Calculated properties

formula & system & theory & remark & result \\
\hline
β-Si₃N₄ (0001) facet functionalized with NH₂ at 6.0/nm² and NH at 6.0/nm² & surface N atom (bonded to 2 H and 2 Si; donating 2 H bonds to N; 1.4 Å below the adsorbate-free surface's top heavy atom) beside the adsorbed product of the step N-MoF5* + NH3 → N-MoF4(NH2)* + HF (earlier: MoF6 binds at N-H and loses F as HF), coverage 0.67 per nm² & HSE06 ΔSCF on r2SCAN+rVV10 geometries & its lab check passed, but had no case like this; the product may have lower forms & core-level N 1s binding energy (from the vacuum level of the adsorbate-free surface, calibrated to one measured line) 403.24 eV; core-level N 1s binding-energy shift (relative to the substrate's own line) 2.81 eV \\
amorphous SiO₂ surface with OH at an areal density of 4.1 nm⁻² & N atom (in C4H12N, which has no bond to the surface; bonded to 2 H and 2 C; donating 2 H bonds to O) of reacted HNEt2 (turned into C4H12N (with H from the slab, with no bond to the surface)), coverage 0.69 per nm² & r2SCAN ΔSCF on r2SCAN+rVV10 geometries & its lab check passed, but had no case like this; one small patch, and a learned potential made the glass; the surface is metastable, as it has a lower form; other products may be lower & core-level N 1s binding energy (from the vacuum level of the adsorbate-free surface, calibrated to one measured line) 407.14 eV \\